First-principles data

We ran TM on W3Mo5 [#99] (remark: doubtful) and found that its density of states within about 0.2 eV of the Fermi level is 0.489 states/eV per atom. We ran HISS on HfSn3Zr4N2 [#69] and found that its density of states within about 0.2 eV of the Fermi level is 0.557 states/eV per atom. We ran DFT-r2SCAN on Zr2MoAu [#123] ([100]–[001] shear strain: +2.25%) and found that its density of states within about 0.2 eV of the Fermi level is 0.736 states/eV per atom, its mean Fermi velocity is 4.093 10⁵ m/s, its energy relative to the unstrained cell is 0.717 meV/atom and its shear stress is 0.657 GPa. We ran TASK on MgPbSi2Sb4 [#82] and found that its density of states within about 0.2 eV of the Fermi level is 0.061 states/eV per atom.